Simulation summary

ωB97M-V//ωB97X-D3(BJ) gives the gas-phase dissociation MoCp(CO)3 → MoCp(CO)2 + CO (remark: not checked against measurements) a bond dissociation energy (BDE) at 0 K of 1.93 eV. CCSD(T)//ωB97X-D3(BJ) gives the gas-phase dissociation CoMe(CO) → CoMe + CO (remark: not checked against measurements; spin-contaminated) a bond dissociation energy (BDE) at 0 K of 1.58 eV.